* Sr-Mg-In compound Sr2MgIn (Fm-3m): DFT (r2SCAN) average Sr Bader charge 1.22 e, average Mg Bader charge -0.56 e, average In Bader charge -1.89 e
* titanium tantalum selenide TiTaSe (P4/nmm): r²SCAN+rVV10 average Ti Bader charge 1.20 e, average Ta Bader charge -0.08 e, average Se Bader charge -1.11 e
* MoMn3Pt12 (P4/mmm): DFT (r2SCAN) average Mo Bader charge 1.29 e, average Mn Bader charge 1.12 e, average Pt Bader charge -0.39 e
* niobium chloride Nb3Cl7 (Cmce): DFT (r2SCAN) average Nb Bader charge 1.39 e, average Cl Bader charge -0.60 e
* Sc-Ti-Cu-Al compound ScTiCu4Al2 (I41/amd): DFT (r2SCAN) average Sc Bader charge 1.49 e, average Ti Bader charge 1.35 e, average Cu Bader charge -1.23 e, average Al Bader charge 1.04 e
* cobalt nickel germanide CoNi9Ge2 (P4/mmm): DFT (r2SCAN) average Co Bader charge 0.27 e, average Ni Bader charge -0.07 e, average Ge Bader charge 0.20 e
* lithium indium zirconium sulfide LiInZrS4 (Imma): DFT (r2SCAN) average Li Bader charge 0.89 e, average In Bader charge 1.46 e, average Zr Bader charge 2.25 e, average S Bader charge -1.15 e
* La6Pt2In (C2/m): DFT (r2SCAN) average La Bader charge 0.93 e, average Pt Bader charge -1.84 e, average In Bader charge -1.89 e